Within rev-vdW-DF2, Ba2 Sb1 (space group Fm-3m) (remark: without LO-TO splitting) is found to have an ω_max(Γ) of 107 cm^-1.
Within DFT-LDA, Ti4Se5 (space group I4/m) is found to have a N(E) within ~0.2 eV of EF of 0.809 states/eV per atom.
InAl5P3N3 (space group P3m1) was studied in DFT (PBEsol), where its bulk modulus K equals 111 GPa.
Within PET-MAD-S 1.6 (machine-learned potential), Ba2 La1 O6 Zr1 (space group C2/m) (at 12 GPa) is found to have a lowest zone-centre optic mode frequency (negative when imaginary) of 84.83 cm^-1.
Within revTPSS, RbCrS2 (space group R3m) is found to have a directionally averaged hole effective mass (harmonic mean) of 1.976 m_e and a maximum local spin moment of 2.999 μB.
Within HSE06 hybrid DFT, Mg1 S2 Te2 Zn3 (space group R3m) is found to have a theoretical band gap Eg of 1.46 eV.
Within r2SCAN+SOC, Ag4 Ga1 Ge1 Pt2 (space group P-6m2) is found to have a formation energy of -0.12 eV per atom.
Ca2 Cd1 Te3 (space group P-3m1) (on the lattice of Ca2MgTe3) was studied in HSE06 hybrid DFT, where its theoretical minimum direct band gap equals 2.411 eV.